DFT results

At the r²SCAN level, a complex of an interstitial C atom and an interstitial H atom in diamond cubic Si (space group Fd$\bar{3}$m) (charge -1, C1 symmetry, atom: the defect's C, with 1 H and 3 Si as neighbours) shows an Einstein frequency along the stiffest axis (all other atoms fixed) of 889 cm-1, a ν̃_E (intermediate-stiffness axis, all other atoms fixed) of 790 cm-1 and a lowest principal Einstein frequency of the atom with the rest of the lattice held fixed of 638 cm-1.
According to r²SCAN, a complex of a substitutional Sn impurity at the Hf site and an interstitial N atom in monoclinic HfO$_2$ (space group P2$_1$/c) (charge 0, at a 3-fold site of O, C1 symmetry, atom: the defect's N, with 1 O, 1 Sn and 2 Hf as neighbours) has an Einstein frequency along the stiffest axis (all other atoms fixed) of 863 cm-1, a ν̃_E (intermediate-stiffness axis, all other atoms fixed) of 635 cm-1 and a lowest principal Einstein frequency of the atom with the rest of the lattice held fixed of 365 cm-1.
According to PBEsol at r²SCAN's lattice, a complex of a substitutional P impurity at the Si site and a substitutional Ti impurity at the Si site in beta-Si$_3$N$_4$ (charge +1, C1 symmetry, atom: the defect's P, with 4 N as neighbours) has an Einstein frequency along the stiffest axis (all other atoms fixed) of 662 cm-1.
At the r²SCAN level, C on Si's site next to a vacancy of Si in α-quartz SiO2 (space group P3221) (charge 0, C1 symmetry, atom: the defect's O, with 2 O as neighbours) (remark: may depend on the cell's size and k-points) shows an Einstein frequency along the stiffest axis (all other atoms fixed) of 690 cm-1, a ν̃_E (intermediate-stiffness axis, all other atoms fixed) of 534 cm-1 and a lowest principal Einstein frequency of the atom with the rest of the lattice held fixed of 311 cm-1.
According to r²SCAN, a complex of a substitutional Cl impurity at the O site and an interstitial H atom in sapphire (Al$_2$O$_3$) (charge +2, C1 symmetry, atom: the defect's H, with 1 O as neighbours) has an Einstein frequency along the stiffest axis (all other atoms fixed) of 3211 cm-1, a ν̃_E (intermediate-stiffness axis, all other atoms fixed) of 1235 cm-1 and a lowest principal Einstein frequency of the atom with the rest of the lattice held fixed of 917 cm-1.
According to r²SCAN, a complex of antisite C on the Si sublattice and a C interstitial in 4H-SiC (space group P6$_3$mc) (4H polytype, charge +1, Cs symmetry, atom: the other of the defect's two C, with 3 C as neighbours) has an Einstein frequency along the stiffest axis (all other atoms fixed) of 1105 cm-1, a ν̃_E (intermediate-stiffness axis, all other atoms fixed) of 897 cm-1 and a lowest principal Einstein frequency of the atom with the rest of the lattice held fixed of 687 cm-1.
At the r²SCAN level, antisite N on the Ga sublattice in hexagonal GaN (charge +1, C3v symmetry, atom: the defect's N, with 3 N as neighbours) shows an Einstein frequency along the stiffest axis (all other atoms fixed) of 646 cm-1, a ν̃_E (intermediate-stiffness axis, all other atoms fixed) of 624 cm-1 and a lowest principal Einstein frequency of the atom with the rest of the lattice held fixed of 474 cm-1.
According to r²SCAN, an interstitial H atom in rutile GeO$_2$ (charge +1, Cs symmetry, atom: the defect's H, with 1 O as neighbours) has an Einstein frequency along the stiffest axis (all other atoms fixed) of 3194 cm-1, a ν̃_E (intermediate-stiffness axis, all other atoms fixed) of 1251 cm-1 and a lowest principal Einstein frequency of the atom with the rest of the lattice held fixed of 905 cm-1.
At the PBEsol at r²SCAN's lattice level, a complex of a substitutional Be impurity at the Al site and a substitutional Mg impurity at the Al site in wurtzite AlN (space group P6$_3$mc) (charge 0, C1 symmetry, atom: the defect's Be, with 3 N as neighbours) shows an Einstein frequency along the stiffest axis (all other atoms fixed) of 608 cm-1.
At the r²SCAN level, a complex of a substitutional P impurity and an interstitial F atom in diamond-cubic Ge (at the measured lattice, charge 0, C3v symmetry, atom: the defect's P, with 4 Ge as neighbours) (remark: the cell may be too small) shows an Einstein frequency along the stiffest axis (all other atoms fixed) of 307 cm-1, a ν̃_E (intermediate-stiffness axis, all other atoms fixed) of 307 cm-1 and a lowest principal Einstein frequency of the atom with the rest of the lattice held fixed of 276 cm-1.
According to r²SCAN, a complex of an interstitial H atom and an O interstitial in HfZrO$_4$ (space group Pc) (polar orthorhombic phase, Hf and Zr in alternate (001) planes, charge -1, at a 3-fold site of O, C1 symmetry, atom: the defect's H, with 1 O and 2 Zr as neighbours) (remark: further local modes may be missing) has an Einstein frequency along the stiffest axis (all other atoms fixed) of 3179 cm-1, a ν̃_E (intermediate-stiffness axis, all other atoms fixed) of 1077 cm-1 and a lowest principal Einstein frequency of the atom with the rest of the lattice held fixed of 880 cm-1.